- tetragonal Ba2TiSnO6 in P4mm: DFT-PBE BaTiO3–BaSnO3 mixing energy (R3m endmembers as reference) -4.587 meV per atom